DFT results

tetragonal Ca₂YC₆ (I4/mmm) by PBEsol => E_f -0.02 eV/atom